Simulation summary

[PET-OMat-S (machine-learned potential)] (100) tetragonal U2Pt2In surface in No. 127, 11.5-Å-thick slab (remark: not the ground state): E_surf = 1.43 J/m²